| Compound | System | Theory | Remark | ΔE_stack w.r.t. AbbA BaC [meV per unit cell] | Interlayer spacing d (between the facing atomic planes) [Å] | Potential step (top vacuum minus bottom vacuum) [mV] |
|---|---|---|---|---|---|---|
| antiparallel bilayer of CdI2-type ZnCl2 on GaS with its upper layer shifted 1/6 of the cell's long diagonal from AbbA AcB stacking | stacking letters from the bottom up, uppercase anions and lowercase cations, common strained lattice, AbbA BaC at a shift of 1/3 | r2SCAN+rVV10 | not checked against measurements | 33.86 | 3.484 | 44.3 |